Computed values

| crystal | symmetry | case | theory | remark | result | measured |
|---|---|---|---|---|---|---|
| Sn2S3Se | P21/m | sheet, 1 layer | rev-vdW-DF2 | - | E<sub>vac</sub> − E<sub>VBM</sub> 6.42 eV | - |
| B<sub>2</sub>AsSb | P-4m2, tetragonal | - | DFT (PBE) | - | lattice parameter along the a axis 3.568 angstrom; cell length c 5.069 angstrom | - |
| ScInN2 | P4/mmm | S substituting for N (next to 2 In and 4 Sc), 1 in 16 | MACE-MPA-0 (machine-learned potential) | - | ΔE<sub>sub</sub> 0.57 eV | - |
| Cu<sub>2</sub>H | C2/m, monoclinic | V<sub>H</sub><sup>0</sup> center, 36-site supercell | r2SCAN+D3(BJ)-ATM | - | electronic DOS in a window of about ±0.4 eV centered on the Fermi energy 0.176 states/eV per atom | - |
| zincblende SiGe | F-43m, cubic | Ga<sub>Si</sub> center, with 6.25% gallium | DFT (PBEsol) | - | lattice parameter along the a axis 5.565 angstrom; average of the 4 shortest interatomic distances from the doping site 2.434 angstrom; relative change in volume per atom 0.404 % | - |
| In<sub>2</sub>GaAlP<sub>4</sub> | Amm2, orthorhombic | - | DFT (PBE) | - | maximum zone-centre vibrational frequency of the computational cell 398.9 cm⁻¹; energy of mixing ΔE<sub>mix</sub> (reference states: Ga<sub>3</sub>AlP<sub>4</sub> and In<sub>3</sub>AlP<sub>4</sub>, both in space group Amm2) 7.515 meV/atom | - |
| rocksalt NiO | - | (001) surface, d<sub>slab</sub> = 6.1 Å | rigid-ion Morse (force field) | not the ground state | E<sub>surf</sub> 1.11 J/m² | - |
| HfZrO<sub>4</sub> | P-4m2, tetragonal | F<sub>O</sub> center (next to 2 Zr), with 12.5% fluorine | DFT (PBEsol) | - | maximum spin magnetic moment on a single atom 0.260 μ_B | - |
| ZrTi<sub>2</sub>N<sub>3</sub> | I4/mmm, tetragonal | V<sub>Zr</sub><sup>0</sup> center, 30-site supercell | DFT (PBEsol) | - | electronic DOS in a window of about ±0.4 eV centered on the Fermi energy 0.338 states/eV per atom | - |
| Ge5Si | P3m1 | (11-20) surface, 6.0 Å film, hydrogen-capped | HSE06 hybrid DFT | - | calculated minimum vertical band gap 2.175 eV | - |
| TiSnSe<sub>4</sub> | P3m1, trigonal | Al<sub>Sn</sub> center, 1 out of 4 | vdW-DF-cx | doubtful: it includes the strain energy of another functional's geometry | ΔE<sub>sub</sub> -0.97 eV | - |
| ScGa<sub>2</sub>Al<sub>3</sub>N<sub>6</sub> | C2/m, monoclinic | (010) surface, d<sub>slab</sub> = 13.4 Å | PBE0 | - | electron affinity χ 3.69 eV | - |
| SnSi3 | Cmcm | - | r2SCAN meta-GGA | - | mean atomic volume 23.4 Å3/atom | - |
| Cd<sub>5</sub>S<sub>3</sub>Se<sub>2</sub> | R3m, rhombohedral | (11-20) surface, d<sub>slab</sub> = 6.4 Å | DFT (PBE) | - | E<sub>surf</sub> 0.33 J/m² | - |
| MgZnO<sub>2</sub> | R3m, rhombohedral | - | DFT (PBEsol) | - | heat of formation -2.08 eV/atom | - |
| GeTe | P6<sub>3</sub>/mmc, hexagonal | (10-10) surface, d<sub>slab</sub> = 14.7 Å | DFT (PBE) | - | E<sub>vac</sub> − E<sub>F</sub> 4.18 eV | GeTe (R3m): work function = 4.8 eV (2e+20 carriers per cm³, p-type, from Al-Al2O3-GeTe junction, tunnelling) |
| Si<sub>5</sub>C | P-6m2, hexagonal | Al<sub>Si</sub> center (site 3 of 5), 1 out of 30 | r2SCAN meta-GGA | - | lattice parameter along the a axis 3.567 angstrom; cell length c 18.24 angstrom; average of the 4 shortest interatomic distances from the doping site 2.355 angstrom; relative change in volume per atom 0.395 % | - |
| VWFe4Al2 | P4/mmm | Zn substituting for Fe, 1 in 16 | DFT (PBEsol) | doubtful | electronic DOS in a window of about ±0.4 eV centered on the Fermi energy 0.601 states/eV per atom; spin polarization near the Fermi level 31.39 % | - |
| rutile SnO<sub>2</sub> | - | V<sub>Sn</sub><sup>0</sup> center, 24-atom supercell, O-rich conditions | DFT (PBE) | doubtful | defect formation energy 6.72 eV | - |
| CoAl2 | P-3m1 | - | DFT (PBEsol) | - | heat of formation -0.21 eV/atom | - |
| NaLiSc2F8 | P2/m | - | r2SCAN meta-GGA | doubtful: it includes the strain energy of another functional's geometry | heat of formation -3.79 eV/atom | - |
| Sr<sub>2</sub>PdO<sub>3</sub> | Immm, orthorhombic | (001) surface, d<sub>slab</sub> = 6.4 Å | DFT (PBE) | - | E<sub>vac</sub> − E<sub>VBM</sub> 2.82 eV | - |
| MnFeNiPt<sub>5</sub> | Immm, orthorhombic | - | PET-OMat-S (machine-learned potential) | - | compression modulus 170 GPa | - |
| BeMgO2 | P3m1 | (11-20) surface, 6.1 Å film | DFT-LDA | - | calculated band-gap energy 3.51 eV | - |